First-principles data

With PET-OMat-S (machine-learned potential), we obtain for Rb2K2HClBr2 (space group P2/m) a K4HClBr2–Rb4HClBr2 mixing energy (P2/m endmembers as reference) of 8.879 meV/atom.
With hybrid DFT (HSE06), we obtain for Rb7KH2Cl2Br4 (space group Cm) a K4HClBr2–Rb4HClBr2 mixing energy (P2/m endmembers as reference) of 2.603 meV/atom.